At the DFT (r2SCAN) level, the C14 Ti2Ni3Si(11-20) surface shows a WF of 4.47 eV.